{"formula": "amorphous InGaZnO4", "case": "O atom (bonded to 1 Ga and 3 Zn; 2.71 Å from the defect) at an O vacancy holding one H (charge +1; as H on metal; the missing O was bonded to 2 In and 2 Zn; nearest metals In at 2.0 Å, Zn at 2.2 Å, Zn at 2.2 Å, In at 2.6 Å and Zn at 3.2 Å)", "xc": "LAK on r2SCAN geometries", "remark": "such values missed their lab check; a learned potential made the glass", "C_Q(¹⁷O) [MHz]": 2.87}